Computed values

When WMoSO3 in #38 is calculated with DFT-PBE (remark: doubtful: it includes the strain energy of another functional's geometry), the enthalpy of mixing ΔH_mix from the Cmmm end members WMoO4 and WMoS4 is 143.4 meV per atom.
We ran DFT-PBE on the (11-20) facet of MgZn3S3Se in #160 (3.9 Å thick) and found that its electron affinity (EA) is 3.24 eV.
We ran PBE+D3(BJ) on a sheet of AlCl3 in C2/m (5 layers) and found that its calculated minimum direct energy gap is 5.271 eV.
We ran DFT-PBE on a thin film exposing the (001) face of NiFe (~9 Å slab cut parallel to {110} of the cubic parent structure, with Mn occupying the outermost Fe sites) and found that its calculated Eg is 0.00 eV.
When the (11-20) facet of Mg2Zn2S3Se in #156 (5.9 Å thick) is calculated with DFT-PBEsol, the surface energy per unit area is 0.54 J/m2.
We ran r2SCAN+SOC on the (110) facet of LaB5C in #99 (5.9 Å thick) and found that its electron affinity (EA) is 4.40 eV.
We ran DFT-PBEsol on a Se_N center (site 2 of 8) in Ge5SiN8 in #6 (1 in every 16 substituted) and found that its cell length a is 8.095 Å, its b-axis lattice constant is 3.041 Å, its unit cell dimension c is 8.204 Å, its mean dopant-site bond length (CN = 3) is 2.478 Å and its change in average atomic volume is 3.199 %.
We ran DFT-PBEsol on Cs3RbH4 in #221 and found that its volume is 29.6 Å^3/atom.
When Ta2VC3 in #71 is calculated with DFT-r2SCAN, the lowest zone-center optical phonon frequency (negative if imaginary) is 131.6 cm⁻¹.
We ran PBE+D3 on the (10-10) facet of GaAl in #166 (8.4 Å thick) (remark: doubtful) and found that its density of states within about 0.2 eV of the Fermi energy is 0.375 states/eV per atom.
When chalcopyrite InGaP2 is calculated with DFT-PBEsol, the cell length a is 5.667 Å, the unit cell dimension c is 11.24 Å, the calculated density is 4.535 g/cm^3, the average nearest-neighbor distance is 2.407 Å and the shortest interatomic distance d_min is 2.363 Å.
When Li2AgCd in #216 is calculated with DFT-PBE, the calculated Eg is 0.00 eV.
When a thin film exposing the (11-20) face of AlBN2 (~7 Å slab cut parallel to {110} of the cubic parent structure, with As occupying the outermost Al sites) is calculated with HSE03, the electron affinity (EA) is 3.19 eV.
When Pd is calculated with WC+SOC (remark: doubtful), the density of states within about 0.4 eV of the Fermi energy is 1.594 states/eV per atom.
When SbPO4 in P21/m is calculated with PBE+D3(BJ), the average high-frequency dielectric constant is 3.837 and the n∞ (orientational average) is 1.959.
We ran MACE-MPA-0 (machine-learned potential) on the (010) surface of Ag2CuSn in Pm (16.0 Å film) and found that its surface energy per unit area is 0.61 J/m2.
We ran DFT-PBEsol on the (010) surface of TiMo2 in P21/m (4.4 Å film) and found that its density of states within about 0.2 eV of the Fermi energy is 1.435 states/eV per atom.
When Ru2Rh3Co3 in #156 is calculated with PET-OMat-S (machine-learned potential), the incompressibility is 188 GPa.
We ran DFT-PBEsol on CdSnAsP in I212121 and found that its enthalpy of mixing ΔH_mix from the I-42d end members CdSnP2 and CdSnAs2 is 4.482 meV per atom.
We ran PBE+D3(BJ) on the (11-20) facet of Sr2Ag2AsPb in #187 (7.1 Å thick) and found that its density of states within about 0.2 eV of the Fermi energy is 0.832 states/eV per atom.
When a neutral V_Cr center (site 2 of 2) in GeCr2SiTe6 in #146 (30 atoms per supercell) is calculated with rVV10 (remark: doubtful: the moment doesn't fit the electron count, so bands are partly filled on this k-mesh), the total magnetization of the cell is 12.88 μ_B and the maximum local spin moment is 2.995 μ_B.
When the (110) facet of anatase-type SnO2 (7.1 Å thick) is calculated with rigid-ion Morse (force field), the surface energy per unit area is 2.36 J/m2.
We ran DFT (LDA) on LaI3 in #148 and found that its formation energy per atom is -1.89 eV atom⁻¹. As measured, LaI3 (orthorhombic, Cmcm) has a formation enthalpy of -700 kJ/mol.
When the (010) facet of RuWO5 in #38 (3.9 Å thick) is calculated with DFT (LDA) (remark: doubtful: it includes the strain energy of another functional's geometry), the surface energy per unit area is 0.82 J/m2.